| Crystal | Symmetry | Case | Functional | Remark | Result |
|---|---|---|---|---|---|
| amorphous In-Ga-Zn oxide (In:Ga:Zn = 10:1:1) | - | O atom (bonded to 2 In and 1 Zn; to 3 In and 1 Zn without the defect; 3.00 Å from the defect) at interstitial H (charge +1; as a hydroxyl; nearest metals In at 2.6 Å, In at 2.6 Å, Zn at 2.7 Å, In at 2.8 Å and In at 3.3 Å) | LAK on r2SCAN geometries | such values missed their lab check; a learned potential made the glass | ¹⁷O quadrupole coupling constant (C_Q) 4.17 MHz |
| gaseous TeO3 | - | name: tellurium trioxide | binary-encounter-Bethe (BEB) theory on G0W0 levels//ωB97X-D3(BJ) | not checked against measurements | ionization rate constant Kiz for Maxwellian electrons at Te = 2 eV 7.7e-17 m³/s; ionization rate constant Kiz for Maxwellian electrons at Te = 3 eV 9.1e-16 m³/s; ionization rate constant Kiz for Maxwellian electrons at Te = 5 eV 7.7e-15 m³/s; ionization rate constant Kiz for Maxwellian electrons at Te = 10 eV 4.8e-14 m³/s |
| amorphous In-Ga-Zn-O (In:Ga:Zn = 1:3:6) | - | H atom (neighbours Zn at 1.66 Å (which has 3 O), Zn at 1.76 Å (3 O); nearest O at 2.67 and 2.84 Å) at an O vacancy holding one H (charge 0; as H on metal; the missing O was bonded to 1 Ga and 3 Zn; nearest metals Zn at 1.8 Å, Zn at 2.0 Å, Ga at 2.2 Å, Zn at 2.5 Å and Zn at 3.2 Å) | r2SCAN meta-GGA | a learned potential made the glass; this form is never the stable one in HSE06 | s-orbital spin population in the atom's PAW sphere 0.016 electrons |
| NH2 adlayer on the Al/Ru-terminated RuAl(110) surface | - | 1.01 nm² cell | RPBE//rev-vdW-DF2 | not checked against measurements | mean reaction energy per adsorbate for forming the adlayer from NH3(g) and H2(g), at 13.8 nm⁻² 0.51 eV |
| monoclinic HfO2 | - | Sn_Hf-Ba_Hf pair, charge -2, atom: O with 1 Sn at 1.95 Å, 1 Hf at 2.02 Å and 1 Ba at 2.39 Å, 1.9 Å from the defect | PBEsol ΔSCF on r2SCAN geometries | such values missed their lab check | O 1s XPS chemical shift vs. the equivalent site in the defect-free crystal -0.78 eV; O 1s binding energy minus its site-averaged value in the defect-free lattice -1.02 eV |
| metathesis reaction BBr3 + SiCl4 → BBr2Cl + SiBrCl3 in the gas phase | - | - | ωB97M-V//ωB97X-D3(BJ) | - | Eckart-barrier tunneling enhancement factor at the highest saddle point at 100 °C 1; Eckart-barrier tunneling enhancement factor at the highest saddle point at 200 °C 1; Eckart-barrier tunneling enhancement factor at the highest saddle point at 300 °C 1; Eckart-barrier tunneling enhancement factor at the highest saddle point at 400 °C 1 |
| low-density amorphous structure of InGaZnO4 at 4.75 grams per cubic centimetre | - | O atom (of a hydroxyl; neighbours Ga at 1.87 Å (which has 4 O), In at 2.21 Å (6 O); H at 0.964 Å; 0.96 Å from the defect) at interstitial H (charge +1; as a hydroxyl; nearest metals Ga at 2.4 Å, In at 2.7 Å, Ga at 3.3 Å, Zn at 3.5 Å and Ga at 3.7 Å), 1 eV broadening, energy scale calibrated to ZnO's measured peak | LAK with a full core hole on r2SCAN geometries | not checked against measurements; a learned potential made the glass | O K-edge absorption cross section at the 1st of 2 peaks 1.53 Mb; O K-edge XAS peak cross-section (peak 2 of 2) 0.79 Mb |
| clean (0001) facet of α-phase Al2O3 | - | ordered monolayer of the phosphonic acid C11H26NO3P (R-PO(OH)2 → RPO3H* + H*, R = 11-aminoundecyl, H* on a surface anion), 3.41 molecules per nm², 2 per cell | optB88-vdW on rev-vdW-DF2 geometries | not checked against measurements; protons moved, so the layer isn't quite the equation's product; includes a rearrangement of the surface | energy of reaction per attached molecule starting from the unfunctionalised substrate and the gas (negative if downhill) -5.00 eV |
| single Sn adatom at a type-A step edge (square microfacet) of Hf(0001) | - | - | transition-state theory on RPBE with PBEsol's prefactor | the same calculation in r2SCAN+rVV10 missed its lab check on barriers; the slab's magnetism may be an artefact | hopping rate per path for step descent at 25 °C 0.00019 s⁻¹; hopping rate per path for step descent at 100 °C 0.30 s⁻¹; hopping rate per path for step descent at 250 °C 1400 s⁻¹; hopping rate per path for step descent at 400 °C 140000 s⁻¹ |
| gallium interstitial in amorphous WO3 | - | charge +3, Fermi level at mid-gap, mean over cells' lowest sites | HSE06 on r2SCAN geometries | not checked against measurements; a learned potential made the glass; the glass settled further in some cells | dissolution energy with respect to a free Ga atom -8.84 eV |
| Ga on As's site near the interface of pseudomorphic In0.5Ga0.5As on InP(001) | - | 1.0 Å into the In0.5Ga0.5As from interface 1, at a site bonded to 1 Ga + 3 In | HISS | one site in one model; not converged with the cell's size; the same calculation in HSE06 missed its lab check | effective correlation energy U_eff at charge state +1 0.28 eV; effective correlation energy U_eff at charge state 0 0.57 eV; effective correlation energy U_eff at charge state -1 0.45 eV |
| aqueous cleavage of the Si-N bond of Si(OSi(OH)3)(OH)2-NHSiH3 (a cluster model of nitride with silica on it) by HF with H3PO4 | - | 3 further explicit waters, etchant at 1 mol/L, its parts already together, associative path | PBE0-D3(BJ)/SMD//B3LYP-D4 | this method missed its lab check | Gibbs free energy of association of the separated reactants into the reactant complex at 25 °C 2.7 kJ/mol; relative Gibbs energy of TS1 (Si-F formation, 25 °C, separated reactants taken as zero) 21.0 kJ/mol; ΔG of the adduct intermediate with respect to the separate reactants at 25 °C -18.1 kJ/mol; Gibbs energy at 25 °C of the second transition state, where the silicon–nitrogen bond breaks, referenced to infinitely separated reactants -11.4 kJ/mol; ΔG of the product complex vs. separated reactants (25 °C) -62.9 kJ/mol |
| amorphous In-Zn oxide (In:Zn = 1:1) | - | O atom (of a hydroxyl; neighbours In at 2.07 Å (which has 5 O), In at 2.30 Å (6 O), In at 2.47 Å (6 O); H at 1.010 Å; 1.01 Å from the defect) at interstitial H (charge +1; as a hydroxyl; nearest metals In at 2.6 Å, Zn at 2.6 Å, In at 2.6 Å, In at 2.7 Å and In at 3.2 Å) | r2SCAN meta-GGA | not checked against measurements; a learned potential made the glass; without the cell's charged background, about 0.2 eV higher per unit of positive charge; with the core hole its sign may differ | O 1s binding energy shift in the initial-state approximation, relative to the O mean in the pristine film 0.66 eV; defect-induced initial-state shift in the O 1s binding energy of the same atom 0.68 eV |
| the product complex of the gas-phase ligand exchange Ir(cod)Cp + Al(CH3)3 → Ir(CH3)(cod) + Al(CH3)2Cp | - | singlet; cod: 1,5-cyclooctadiene | r2SCAN-D4//ωB97X-D3(BJ) | not checked against measurements | enthalpy relative to the separated reactants at 298 K -11.8 kJ/mol |
| gas-phase abstraction from RhH(PF3)4 by atomic hydrogen to form Rh(PF3)4 and H2 | - | - | ωB97M-V//ωB97X-D3(BJ) | this method missed its lab check on activation energies | Δ‡H at 298 K (doublet PES, referenced to separated reactants) 2.7 kJ/mol |
| free-standing monolayer 1H-MoS2 with one Nb_Mo substitutional defect and one adsorbed Re atom | - | - | HSE06+rVV10 on r2SCAN+rVV10 geometries | the same calculation in r2SCAN+rVV10 missed its lab check | relative energy of the permeation transition state (reference: isolated atom) -1.02 eV; transition-state energy for passing through the sheet, relative to an adatom on the pristine sheet 0.30 eV |
| bixbyite In2O3 | - | Cd_In, on the In site with 6 O neighbours at a mean 2.19 Å, net spin 2 μB at charge +1 and 1 μB at charge 0 | DD-r2SCAN | the same atoms are lower as another defect; such values missed their lab check | luminescence band width at 0 K for capture of an electron by the defect with charge +1 0.40 eV |
| a Ga vacancy near the interface of Al2SiO5 on GaN(0001) | - | 3.5 Å into the GaN from interface 1, the Ga face, (0001), of GaN against Al2SiO5 | HISS | one site in one model; a metastable level in HSE06; the same calculation in HSE06 missed its lab check | thermodynamic charge transition level ε(0/-1) referenced to the GaN valence band maximum 2.03 eV; thermodynamic charge transition level ε(-1/-2) referenced to the GaN valence band maximum 2.34 eV |
| Si dangling bond with three N back-bonds where P replaces the Si, near the Si3N4/Al0.25Ga0.75N interface on the polar faces | - | 1.0 Å into the amorphous Si3N4 from interface 2, the N face, (000-1), of Al0.25Ga0.75N against Si3N4 | HSE06 hybrid DFT | one site in one model; the defect moves or rebonds away from this site; this method missed its lab check | thermodynamic charge transition level ε(+2/0) referenced to the Al0.25Ga0.75N valence band maximum 1.83 eV |
| protonolysis reaction SiH2Cl2(g) + CH3C(O)OH(g) → SiHCl2OC(CH3)(O)(g) + H2(g) | - | - | ωB97M-V//ωB97X-D3(BJ) | this method missed its lab check on activation energies | ΔH‡ (298 K, singlet path, vs. separated reactants) 74.9 kJ/mol |
| Ge | Fd-3m | Au on Ge's site at the perfect screw dislocation, Burgers vector 1/2⟨110⟩, line along ⟨110⟩, core structure: glide set, reconstructed with a double period, one defect per 16.1 Å of line | r2SCAN meta-GGA | - | shortest interatomic distance from Au in the bulk crystal (charge state -1) 2.45 Å; Löwdin partial charge of Au in the bulk for the -1 charge state 0.72 e |
| Al(N(CH3)2)(CH3)2(ads) on Al-terminated ZrAl3(110) in the D0₂₃ structure | - | - | optB88-vdW//rev-vdW-DF2 | the same calculation in rev-vdW-DF2 missed its lab check; some starts fell apart, so it may be short-lived | surface binding energy of the adsorbate, Eb (negative if bound) -1.97 eV; E_form using solid Al and CH4, NH3 and H2 gases as references 0.63 eV |
| polar o-ZrO2 with 6.25% of the cations replaced by Er and 1.56% of the O sites left vacant as compensation | - | (001) film at 0% biaxial strain, one quasi-random Zr30Er2O63 cell, lowest unconstrained path found for polarization reversal in 32 formula units | HSE06 on r2SCAN+rVV10 geometries | 4f levels left out | calculated band gap Eg (at the transition state) 5.27 eV |
| TiN(001)/a-HfO2/TiN(001) stack | - | Ti atom (bonded to 1 O at 2.01 Å and 5 N at 2.05 to 2.14 Å; bonded to the added O; in the electrode's outer plane) at interstitial O (1.9 Å into the amorphous HfO2 from the electrode's outer plane) in a stack | r2SCAN meta-GGA | one small model of the interface; the stack has a lower, rebuilt form; includes a wider rearrangement of the stack; atoms move off their sites | ground-state QTAIM charge of Ti 1.89 e |